Simulation summary

HSE06 predicts that a V_O[0] center in hexagonal YGaO₃ [P6₃cm] has a formation energy of a vacancy of the most electronegative species of 4.61 eV and a net moment change per monovacancy (ΔM_vac) of 0.00 Bohr magnetons.

r2SCAN gives a neutral O vacancy in Ba3Hf2O7 [I4/mmm] a formation energy of a vacancy of the most electronegative species of 6.74 eV and a net moment change per monovacancy (ΔM_vac) of 0.00 Bohr magnetons.